According to HSEsol, the (010) surface of InAl2As3 (Imm2) (18.7 Å film) has a calculated band-gap energy of 1.46 eV.